Computed values

(10$\bar{1}$1) α-Ga$_{2}$O$_{3}$ surface (R$\bar{3}$c) by r2SCAN -> surface energy 1.62 J/m^2
(130) Au$_{3}$Al$_{8}$ surface (Cmmm) by r2SCAN -> surface energy 0.96 J/m^2
(001) YZrCN surface (P4/mmm) by r2SCAN -> surface energy 1.21 J/m^2
(210) Mn$_{5}$O$_{8}$ surface (P4$_{3}$32) by r²SCAN+U -> surface energy 1.18 J/m^2